Computed values

Calculations on Sr3Ni2O6 in R-3c with r2SCAN+U yield a net magnetic moment of 0.2 μB per atom. With r²SCAN, we obtain for Sr3Cu2O6 in I4/mmm a net magnetic moment of 0.0 μB per atom. Calculations on europium hydride chloride (EuHCl) in P4/nmm with r²SCAN yield a net magnetic moment of 2.3 μB per atom. Calculations on Na6MnS4 in P63mc with r²SCAN yield a net magnetic moment of 0.0 μB per atom. With r²SCAN, we obtain for Na5PuO6 in C2/m a net magnetic moment of 0.1 μB per atom. Calculations on AgRh2F12 in P-1 with r2SCAN+rVV10 yield a net magnetic moment of 0.3 μB per atom. With r2SCAN+U, we obtain for Y5V2O12 in P-1 a net magnetic moment of 0.0 μB per atom. With r²SCAN, we obtain for Gd4GeO8 in Pnma a net magnetic moment of 0.0 μB per atom. Calculations on CuSeO4·H2O in P-1 with r²SCAN yield a net magnetic moment of 0.0 μB per atom. With r²SCAN, we obtain for AlRuO4 in P21/c a net magnetic moment of 0.0 μB per atom. With r2SCAN+U+rVV10, we obtain for CsMnI3 in P63/mmc a net magnetic moment of 0.0 μB per atom. Calculations on La2MnAgAs2O2 in P-4m2 with r²SCAN yield a net magnetic moment of 0.5 μB per atom. With r²SCAN, we obtain for MnRhTiSe4 in Cm a net magnetic moment of 0.6 μB per atom. With r2SCAN+U, we obtain for Na4CoO4 in P-1 a net magnetic moment of 0.0 μB per atom. With r2SCAN+U, we obtain for Zn4MnO5 in P3m1 a net magnetic moment of 0.0 μB per atom. Calculations on Ba2Ru3O10 in C2/m with r²SCAN yield a net magnetic moment of 0.0 μB per atom.